Calculations on a freestanding (100)-oriented cubic Fm-3m HfO₂ thin film with a thickness of 2 cation layers (unpassivated, symmetry enforced) with one-shot HSE06 on r²SCAN+rVV10 orbitals and geometries (remark: not checked against measurements; keeps its phase only while its symmetry is held) yield a surface energy per unit area (mean of both faces) of 3.0 J m⁻² and a ΔE vs. bulk monoclinic (P21/c) of 2576.3 meV per cation.
Calculations on a freestanding Hf₀.₅Zr₀.₅O₂ membrane with (100) faces and 6 cation layers, derived from the polar oIII polymorph (Pca2_1) (polar axis: c, cation order: alternating Hf/Zr planes, biaxial strain: +1.5%, adsorbates: none) with r²SCAN+rVV10 (remark: not checked against measurements; it may have no barrier to the lower form; only metastable) yield a surface energy per unit area (mean of both faces, relative to the equally strained crystal) of 1.9 J m⁻², a relative energy (unstrained monoclinic P21/c bulk taken as zero) of 565.6 meV per cation, a ΔE above the lowest-energy configuration found for the same film of 42 meV per cation and an E_vac at the face with positive polarisation charge referenced to E_vac at the face with negative polarisation charge of -0.17 eV.
With r²SCAN+rVV10, we obtain for a slab model of the tetragonal ZrO₂ (101) surface (P42/nmc, free-standing, 3 cation layers) (indices based on a 3.6 × 3.6 × 5.2 Å unit cell, bare surfaces) (remark: not checked against measurements) a surface energy per unit area (mean of both faces) of 1.4 J m⁻², a ΔE vs. bulk monoclinic (P21/c) of 745.5 meV per cation, a parent-crystal ΔE vs. bulk monoclinic (P21/c) of 60.9 meV per cation and a magnitude of the vacuum potential step across the slab of 0.00 eV.